Computed values

r2SCAN gives KSbO2 (C2/c) a highest phonon frequency at q = 0 for the cell used in the calculation of 612.8 1/cm.
PBEsol predicts that WHfMoO6 (P312) (remark: doubtful) has a mean Mo-site bond distance (CN = 6) of 2.055 angstrom.